* Y$_3$SnTe$_2$ (space group C2/m), $\mathrm{Bi_{Y}}$ center (site 2 of 2), 1 in 15: r2SCAN meta-GGA density of states within about 0.4 eV of the Fermi energy 0.330 states/eV per atom
* Mg$_2$Co$_3$Ga (space group R$\bar{3}$m), $\mathrm{Ni_{Co}}$ center, 1 in 12: r2SCAN meta-GGA density of states within about 0.4 eV of the Fermi energy 0.480 states/eV per atom, spin polarization ratio near the Fermi energy -30.72 %, net spin magnetisation per cell 15.66 Bohr magnetons, largest atomic spin magnetic moment 1.637 Bohr magnetons
* Mg2Au4AgZn (space group P4/mmm), neutral Au-on-Ag antisite, 32-atom cell: GGA-PBEsol density of states within about 0.4 eV of the Fermi energy 0.271 states/eV per atom
* MnTe$_2$ (space group Cmcm), $\mathrm{V_{Te}}^{0}$ center, 24-atom cell: rVV10 density of states within about 0.4 eV of the Fermi energy 0.367 states/eV per atom, spin polarization ratio near the Fermi energy 8.39 %, net spin magnetisation per cell 0.264 Bohr magnetons, largest atomic spin magnetic moment 3.247 Bohr magnetons
* TiMoMn4 (space group F-43m), Ag substituting for Ti, 1 in 4: OFR2 density of states within about 0.4 eV of the Fermi energy 1.289 states/eV per atom
* Nb$_2$Te$_3$ (space group P2$_1$/m): r2SCAN meta-GGA density of states within about 0.4 eV of the Fermi energy 0.485 states/eV per atom
* Ti$_3$TaIn$_2$C$_2$ (space group P3m1), $\mathrm{W_{Ta}}$ center, 1 in 4: r2SCAN+SOC density of states within about 0.4 eV of the Fermi energy 0.333 states/eV per atom
* Mo$_2$Cr$_3$Fe (space group R$\bar{3}$m): WC density of states within about 0.4 eV of the Fermi energy 1.371 states/eV per atom
* ordered TiSi$_{0.5}$Ge$_{1.5}$ (space group C222): HSE06 hybrid DFT density of states within about 0.4 eV of the Fermi energy 0.297 states/eV per atom
* Si$_{11}$C$_3$ (space group Cm), $\mathrm{As_{Si}}$ center (site 7 of 11), 1 in 33: HISS+SOC density of states within about 0.4 eV of the Fermi energy 0.087 states/eV per atom
* Ni9Si2Sb (space group P4/mmm), neutral Sb-on-Si antisite, 48-atom cell: HISS (remark: doubtful: the average over energy may be far from the value at the Fermi level itself, and can even change the other way) density of states within about 0.4 eV of the Fermi energy 0.290 states/eV per atom
* Ba$_2$Pt$_5$Ga$_4$ (space group Fmmm), $\mathrm{V_{Pt}}^{0}$ center (site 2 of 3), 33-atom cell: GGA-PBEsol density of states within about 0.4 eV of the Fermi energy 0.409 states/eV per atom
* Ca$_2$ScPt$_7$P$_3$ (space group I$\bar{4}$m2), $\mathrm{V_{Pt}}^{0}$ center (site 2 of 4), 26-atom cell: optB86b-vdW density of states within about 0.4 eV of the Fermi energy 0.354 states/eV per atom
* LaRhSb$_2$ (space group C2/m): r2SCAN+SOC density of states within about 0.4 eV of the Fermi energy 0.707 states/eV per atom
* Sr$_3$ScTi$_2$O$_9$ (space group P$\bar{3}$m1), $\mathrm{La_{Sr}}$ center (site 2 of 2), 1 in 6: BEEF-vdW density of states within about 0.4 eV of the Fermi energy 0.374 states/eV per atom
* Zr$_2$VS$_4$Te$_2$ (space group Cm): r2SCAN+D3(BJ) density of states within about 0.4 eV of the Fermi energy 0.357 states/eV per atom, spin polarization ratio near the Fermi energy 60.25 %, largest atomic spin magnetic moment 1.511 Bohr magnetons
* CmO (space group Fm$\bar{3}$m): HSEsol (remark: not the ground state; doubtful) density of states within about 0.4 eV of the Fermi energy 0.347 states/eV per atom, spin polarization ratio near the Fermi energy -20.89 %
* IrSn$_2$ (space group Fm$\bar{3}$m): HSE06 hybrid DFT density of states within about 0.4 eV of the Fermi energy 0.357 states/eV per atom
* Ti$_5$Pt$_3$ (space group P6$_3$/mcm): GGA-PBEsol density of states within about 0.4 eV of the Fermi energy 1.148 states/eV per atom
* La$_{16}$Sb$_4$Se$_{11}$S (space group Fmm2): optPBE-vdW density of states within about 0.4 eV of the Fermi energy 0.640 states/eV per atom
* TaNb$_3$V$_2$C$_3$ (space group P3m1), $\mathrm{Nb_{Ta}}^{0}$ center, 36-atom cell: HSE06 hybrid DFT density of states within about 0.4 eV of the Fermi energy 0.309 states/eV per atom
* BaSrGe$_3$ (space group C2/c), $\mathrm{Bi_{Ge}}$ center (site 2 of 3), 1 in 18: rev-vdW-DF2 density of states within about 0.4 eV of the Fermi energy 0.424 states/eV per atom
* Sc$_3$Zn$_9$Al$_2$ (space group C2/m): SOGGA density of states within about 0.4 eV of the Fermi energy 0.462 states/eV per atom
* YFe$_4$Sn$_6$ (space group I$\bar{4}$2m): GGA-PBEsol density of states within about 0.4 eV of the Fermi energy 0.871 states/eV per atom, spin polarization ratio near the Fermi energy -28.20 %, largest atomic spin magnetic moment 0.303 Bohr magnetons